Calculated properties

Formula & Symmetry & Functional & Average volume per atom [Å³ per atom] \\
\hline
lanthanum scandium aluminum oxide (La$_2$ScAlO$_6$) & P4/mmm & SevenNet-l3i5 (machine-learned potential) & 12 \\
magnesium zirconium hafnium oxide (Mg$_2$ZrHfO$_6$) & P4/mmm & DFT (PBE) & 14 \\
Zn$_4$S$_3$Se & P3m1 & PET-OMAD-S+D3(BJ) (machine-learned potential) & 19 \\
InAlO3 & R3m & DFT (PBE) & 11 \\